DFT results

Compound & Case & Functional & Remark & Change in ionisation energy from the bare film (from the bulk band edge, mean of both faces) [eV] \\
\hline
m-ZrO$_2$ (001) slab in vacuum (P21/c, 6 cation layers) & adsorbate density 4 H$_2$O/27 Å² on each face & one-shot HSE06 on r2SCAN+rVV10 orbitals and geometries & not checked against measurements; some molecules are loosely bound and turn easily; sensitive to the arrangement of H & -0.79 \\